## CuHg2Pd2Pt (space group P4mm)
DFT-r2SCAN results
bulk modulus B: 152 GPa